Computed values

amorphous In-Zn oxide (In:Zn = 1:5), Zn atom (with a share of the trapped electrons; neighbours O at 1.95, 1.96 and 2.01 Å; nearest metal In at 2.77 Å; 2.07 Å from the defect) at an O vacancy (charge 0; the missing O was bonded to 2 In and 2 Zn; nearest metals In at 1.7 Å, Zn at 1.9 Å, Zn at 2.1 Å, In at 2.9 Å and Zn at 3.2 Å); DFT (r2SCAN) (remark: such values missed their lab check; a learned potential made the glass; it may ionize in a larger cell); quadrupole coupling C_Q of ⁶⁷Zn: 13.1 MHz; field-gradient asymmetry η: 0.38